Calculated properties

- MoN (Pnma), one Ar atom captured by the N monovacancy: r2SCAN meta-GGA (remark: not checked against measurements; the small cell strains the interstitial, raising its energy) log₁₀ cv for 50% Ar trapping at 100 °C (cv in vacancies per host atom) -55.0, log₁₀ cv for 50% Ar trapping at 400 °C (cv in vacancies per host atom) -30.5, log₁₀ cv for 50% Ar trapping at 800 °C (cv in vacancies per host atom) -19.1